Simulation summary

According to DFT (r2SCAN), CuMoSe2F [P-6m2] has a density of 6.56 g/cm³, a cohesive energy of 3.96 eV/atom and a states at Fermi level of 0.211 per eV per atom.
At the HSE (33% exact exchange) defect energies in mass action level, Zn-doped (10^18.2 cm⁻³) AlSb alloyed with 33% AlAs and grown at 750 °C with an anion share of 0.5 shows a log10 of the holes per cm³ of 17.97 and a supersaturation of -0.577 eV.
When ZnS (phase not stated) is measured, the density is 4.08 g/cm³. When ZnS (zincblende, F-43m) is measured, the band gap is 3.68 eV (300 K). At the hybrid DFT (HSE06) level, 15R-ZnS shows a computed least direct gap of 3.34 eV, a density of 4.05 g/cm³ and an energy above competing phases of -603 meV/atom.
According to DFT (r2SCAN), the (101) surface of Pt2CuGa [P4/mmm] has a surface energy of 1.54 J/m2.
At the DFT (r2SCAN) level, the (01-12) face of Ni-In-Ga compound Ni2In2Ga [P-3m1] (no spin) shows a work function of 4.66 eV.
According to DFT (r2SCAN), RbAlO2 [I-42d] has a density of 3.88 g/cm³, an energy above competing phases of -160 meV/atom and a cohesive energy of 5.29 eV/atom.
According to DFT (r2SCAN), the (111) surface of KPt2P2 [C2/m] has a surface energy of 0.39 J/m2.
At the DFT (r2SCAN) level, Si: the Si(001) surface with 1 Sb, 1 Si and 3 H added, structure bc8753 shows an energy from the start of -0.45 eV.